crystal  space group  case  functional  remark  result
Cu4 Se5 Si2 Te1  P1  -  revPBE0  doubtful: it includes the strain energy of another functional's geometry  ΔE_mix vs. Cc Cu2SiSe3 and Cc Cu2SiTe3 16.61 meV atom⁻¹
Al1 Ga3 P2 Sb2  Cmm2  B-for-Ga substitution (site 2 of 2), substitution level 1/12  DFT-PBEsol  -  theoretical largest gap near E_F 0.215 eV; theoretical energy gap between occupied and unoccupied states 0.215 eV
Ag3 Rb1 Te2  P-1  Co-for-Ag substitution (next to 7 Ag and 3 Te), substitution level 1/18  TM  -  total magnetization of the cell 2 Bohr magnetons; maximum site-projected spin moment 1.769 Bohr magnetons
β-Ge3N4  P63/m  Si substituting for N (site 2 of 2), 1 in 16  DFT-HSE06  -  theoretical largest gap near E_F 2.715 eV; theoretical energy gap between occupied and unoccupied states 0.000 eV
InAlAsSb  Pmn21  (100) surface, 19.5 Å film  DFT-HSE06  -  ⟨d_NN⟩ 2.545 angstrom; geometric slab thickness excluding atomic radii 17.88 angstrom; min. internuclear distance 2.399 angstrom
Al1 As2 In5 Sb4  P1  Te-for-Sb substitution (site 2 of 4), substitution level 1/12  DFT-r2SCAN  doubtful: the k-mesh, or the interpolation on it, may be too coarse  energy of substitution -0.09 eV
Al2 Si1 Te1  I-42d  (110) surface plane, 18.9 Å thin film  DFT-PBEsol  -  theoretical lowest direct bandgap 0.827 eV
Ti5MoRu4  P4/mmm  (110) surface, 8.6 Å film  DFT-r2SCAN  -  theoretical band-gap energy 0.00 eV
UHg2  P6/mmm  (10-10) surface, 13.2 Å film  DFT-r2SCAN  -  density of states within about 0.2 eV of the Fermi energy 0.789 states/eV per atom; spin polarization ratio near the Fermi energy 42.54 %; maximum site-projected spin moment 3.270 Bohr magnetons
Cu1 Ni1 Ta1  P-6m2  (11-20) surface plane, 6.2 Å thin film  DFT-HSE06  doubtful: the k-mesh, or the interpolation on it, may be too coarse  density of states within about 0.2 eV of the Fermi energy 0.577 states/eV per atom
Mg2PtAg3O6  -  (010) film, about 14 Å thick ({11-20} on the underlying hexagonal axes)  DFT-PBEsol  -  density of states within about 0.2 eV of the Fermi energy 0.559 states/eV per atom
Hf1 Si1 W1  Pnma  -  BEEF-vdW  -  density of states within about 0.4 eV of the Fermi energy 0.401 states/eV per atom
D019 Ti3Sn  P63/mmc  In substituting for Sn, 1 in 6  WC  doubtful: it includes the strain energy of another functional's geometry  energy of substitution 0.64 eV
Al1 As2 Ga2 P1  Imm2  (010) surface plane, 4.0 Å thin film  HSE06@PBE  -  IP 5.83 eV
Ge1 O8 Si1 Ta1 Y1  I-4m2  -  DFT-PBEsol  -  B_0 204 GPa
Ge1 Si1 Zr4  P4/mcc  (101) surface plane, 4.1 Å thin film  HISS  -  theoretical band-gap energy 0.00 eV
As1 La1 Pt1  P63/mmc  P-for-As substitution, substitution level 1/12  rev-vdW-DF2  -  density of states within about 0.4 eV of the Fermi energy 0.345 states/eV per atom
As2 Ba1 Sb1  C2/m  -  DFT-PBEsol  -  volume per atom 28.6 Å3/atom
vacancy-ordered double perovskite cesium hexabromostannate  Fm-3m  (111) surface plane, 12.5 Å thin film  DFT (LDA)  doubtful: it includes the strain energy of another functional's geometry  surface energy 0.13 J m⁻²
Fe1 Nb3 Zr2  R-3m  -  DFT (LDA)  -  density of states within about 0.4 eV of the Fermi energy 0.941 states/eV per atom
ScTaO4  P2/m  sheet, 3 layers  DFT-r2SCAN  -  IP 8.34 eV
Ga1 Pb7 Sn1  P312  -  DFT-PBEsol  -  volume per atom 28.4 Å3/atom
Ag5 Al7 Y1  C2  -  DFT-PBEsol  -  density of states within about 0.4 eV of the Fermi energy 0.256 states/eV per atom
F6 Li1 Na1 Ti1  P312  -  DFT-PBEsol  -  B_0 53 GPa
Cs1 F6 Hg1 Rb1  P3m1  -  N12  -  density of states within about 0.4 eV of the Fermi energy 0.605 states/eV per atom
Sc4NbCo5  P4/mmm  -  DFT-r2SCAN  -  volume per atom 15.3 Å3/atom
GaAlSe3  C2/m  -  PBEsol+D3(BJ)  -  hole effective mass (harmonic mean over directions) 1.106 mₑ
Br6 Na3 V1  C2  neutral Br monovacancy (site 2 of 3), 30-atom cell, μ_i = μ_i(pure element)  DFT-HSE06  doubtful: it includes the strain energy of another functional's geometry  formation energy E_f 1.82 eV
Be1 Cd3 Se1 Te3  R3m  -  r2SCAN-L  -  volume per atom 30.3 Å3/atom
Fe3Ga2Ge4  Cmcm  -  DFT (LDA)  doubtful: it includes the strain energy of another functional's geometry  E_form -0.16 eV atom⁻¹
S2 Se1 Si1 Y4  P2/m  -  DFT-r2SCAN  -  unit-cell parameter a 6.930 angstrom; length of lattice vector b 4.012 angstrom; c-axis lattice parameter 7.000 angstrom
Ge2 N8 Si3 Zr1  Imm2  As-for-N substitution (next to 1 Ge and 3 Si), substitution level 1/16  vdW-DF-cx  -  theoretical largest gap near E_F 0.244 eV; theoretical energy gap between occupied and unoccupied states 0.244 eV